Simulation summary

[r²SCAN] AlScBeZnO₅ [No. 7]: formation energy per atom = -2.93 eV/atom
[HSE06, as a correction to r²SCAN] (110)-oriented HfAl₂O₅ surface [No. 63], against: GaAs (remark: a learned potential puts a cut that couldn't be used 0.23 J/m² lower; the crystal distorts in a learned potential): ionization energy I from DFT-HSE06 = 7.36 eV, electron affinity (EA) from the HSE06 hybrid functional = 0.54 eV
[r²SCAN+rVV10] NbKTe₂ [No. 160]: density = 5.77 g/cc, energy relative to competing phases = 35 meV atom⁻¹, E_coh = 3.97 eV/atom
[r²SCAN] (112̄4)-oriented θ-Ni₂Si surface, NSP calculation: work function φ = 4.93 eV; vs observed: Ni2Si (Pnma): work function = 4.94 eV
[r²SCAN+rVV10] BiRhNa [No. 139]: V/N = 22.3 A^3/atom
[HSE06] Cu₂Y₂O₅ [No. 62]: calculated bandgap = 2.59 eV
[r²SCAN] SnInI₄ [No. 1]: elastic shear modulus = 3 GPa, tensile modulus = 7 GPa
[r²SCAN] SrYMgTaO6 [P-1]: V/N = 12.2 A^3/atom
[r²SCAN+rVV10 (on a learned potential's structures, which DFT didn't relax again where its forces were small, with any size correction from that potential's own relaxations)] V₇Te₁₀ [No. 2]: interstitial H migration barrier along the lowest-energy path = 0.23 eV
[r²SCAN] Ag4In3 [I4/mmm], interstitial H: binding energy of a single interstitial H atom = -0.61 eV, excess volume of the cell with one added H atom over the pristine cell = 10.2 Å³, M_tot(host cell + one H atom) − M_tot(host cell) = 0.00 μB
[r²SCAN+rVV10] RaB2O4 [Pnnm], (110) surface: VBM depth below vacuum = 6.08 eV
[r²SCAN] Ni2Ge [Pnma], interstitial C: binding energy of a single interstitial C atom = -2.81 eV, excess volume of the cell with one added C atom over the pristine cell = 8.9 Å³, M_tot(host cell + one C atom) − M_tot(host cell) = 0.00 μB
[r²SCAN] (110)-oriented InHg₂Ca surface [No. 225]: r2SCAN molecular adsorption energy of CO₂ = -0.74 eV
[DD-RSH-CAM with spin-orbit coupling] Al₂Zn₅HgCu₂Te₁₀ [No. 5]: calculated bandgap = 2.05 eV
[HSE06] SnGa₁₆Cd₁₅O₁₆N₁₆ [No. 1]: calculated bandgap = 0.00 eV
[r²SCAN] D022 Pd₃Ta [No. 139], point defect Cᵢ: binding energy of a single interstitial C atom = -1.28 eV, excess volume of the cell with one added C atom over the pristine cell = 9.0 Å³, M_tot(host cell + one C atom) − M_tot(host cell) = 0.00 μB